Simulation summary

PBE gives AlGa2InSb4 [Cm] an average of the 4 shortest interatomic distances from the Sb site of 2.740 Å.